Computed values

| Formula | Space group | Case | Method | Remark | Result | lab value |
|---|---|---|---|---|---|---|
| Cd<sub>3</sub>Sc (0001) surface | P6<sub>3</sub>/mmc | 9.6 Å thick | DFT (PBEsol) | - | work function 4.01 eV | - |
| FeTeS (1 0 0) surface | Pmn2<sub>1</sub> | 9.0 Å thick | DFT (PBE) | doubtful | work function 4.73 eV | - |
| MoTiSe<sub>4</sub> | P-6m2 | - | GFN1-xTB (tight binding) | doubtful: it relaxed to a cell whose proportions differ from the given one's by over 8% | density of states within about 0.4 eV of the Fermi level 0.603 states/eV per atom | - |
| KHF2 | I4/mcm | - | DFT (LDA) | - | formation energy -2.53 eV/atom | formation enthalpy -2.404 eV/atom (298.15 K) |